tetragonal CsPb₂Br₅ in I4/mcm, tetragonal | PBE0 | second-order elastic constant C33 12.8 GPa | second-order elastic constant C44 6.4 GPa | second-order elastic constant C66 13.8 GPa
CsH₂PO₄ in P2₁/m, monoclinic | r2SCAN0 | second-order elastic constant C33 37.2 GPa | second-order elastic constant C44 11.0 GPa | second-order elastic constant C66 8.8 GPa